First-principles data

Formula; Symmetry; Case; Functional; Remark; Result; lab value
LiAg2Al; Fm-3m; on the lattice of YAg2Al; HSE06; -; computed band-gap energy 0.00 eV; -
NiBi2; C2/m; at 1 GPa; r2SCAN; -; lowest optical phonon frequency at Γ (imaginary shown as negative) 53.85 cm⁻¹; -
MgCd2HgS4; P3m1; -; r²SCAN-L; -; enthalpy of formation -0.82 eV atom⁻¹; -
Cd3Zn4Se7; R3m; -2% biaxial strain in the (0001) plane; GW (G₀W₀@r²SCAN); -; computed lowest direct bandgap 1.693 eV; -
NaPtPS4; I4/mcm; -; PBEsol; without LO-TO splitting; highest Γ-point phonon frequency 572 cm⁻¹; -
TbFCl2; C2/c; -; PBEsol; -; net magnetic moment μ 1.50 μB per atom; -
chalcopyrite AgGaSe2; I-42d; -; r²SCAN+D3(BJ)-ATM; -; enthalpy of formation -0.53 eV atom⁻¹; formation enthalpy = -239.4 kJ/mol (298 K, EMF)
InGa4As2Sb3; R3m; -0.75% uniaxial strain along [0001]; r2SCAN; without LO-TO splitting; highest Γ-point phonon frequency 257 cm⁻¹; -